Computed values

PBEsol gives In₄CdP₄Se (R3m) (on the lattice of CdGa4P4Se) (remark: doubtful) a mean clamped-ion dielectric constant of 9.480 and an isotropically averaged refractive index n(λ → ∞) of 3.079.

TASK predicts that SnPb₅Se₃Te₃ (P3m1) has an average electron effective mass of 0.26 mₑ.

HSE06+D3(BJ) gives 2H-WSe2 (P63/mmc) (+1.5% uniaxial strain along [11-20]) a theoretical VBM–CBM gap of 1.47 eV. In experiments on unstrained WSe2 (P63/mmc), the band gap is 1.2 eV (indirect).

PBEsol gives InTi₂ScN (P4/mmm) a V/N of 15.2 Å³ per atom.

r2SCAN predicts that Ga₂InP₂As (I-4m2) (+1.2% biaxial strain in the (001) plane) has a unit-cell edge length a of 4.052 Å, a unit cell dimension c of 16.89 Å, a volumetric mass density of 4.683 g/cm³, an average nearest-neighbor distance of 2.436 Å, a minimum first-shell distance around As of 2.463 Å and a longest center-to-vertex distance in the As coordination polyhedron of 2.463 Å.

HSE06 predicts that Rh₂Ni (I4/mmm) has a c13 of 205.8 GPa, a c33 of 353.5 GPa, a c44 of 185.6 GPa, a Poisson's ratio ν_H in the Hill approximation of 0.273, a polycrystalline P-wave velocity of 6.207 km s⁻¹ and a transverse sound velocity v_t of the polycrystalline aggregate of 3.467 km s⁻¹.

r2SCAN predicts that ordered Si₀.₅Sn₀.₂₅Ge₀.₂₅ (Cc) (+1% uniaxial strain along [001]) has a theoretical VBM–CBM gap of 0.67 eV.

HLE17 gives Al₆P₃As₂Sb (P3m1) a directionally averaged hole effective mass (harmonic mean) of 0.332 mₑ.

HSE06+D3(BJ) predicts that H₃F₂ (P1) has a V/N of 12.8 Å³ per atom.

r2SCAN predicts that BaSiF6 (Fm-3m) (remark: without LO-TO splitting) has a highest phonon wavenumber at q = 0 (without LO–TO splitting) of 707 cm⁻¹.

PET-OMAD-S (machine-learned potential) predicts that SnGe3SeTe3 (R3m) has a V/N of 26.0 Å³ per atom.

HSE03 gives ordered HfTiAs₀.₅Sb₀.₅ (I4mm) a V/N of 18.6 Å³ per atom.

AM05 gives TlKI₂ (R3m) an average electron effective mass of 0.37 mₑ.

r²SCANh gives KLaCs2I6 (R3) (on the lattice of KLaTl2I6) a theoretical E_g (direct) of 4.724 eV.

WC gives FeSr₂O₂F₂ (I4/mmm) a density of states within about 0.2 eV of the Fermi energy of 0.332 states/eV per atom, a degree of spin polarisation around E_F of -76.81 % and a maximum spin magnetic moment on a single atom of 2.890 μB.

LDA gives AlZnNO (Pmc2₁) a theoretical VBM–CBM gap of 2.02 eV.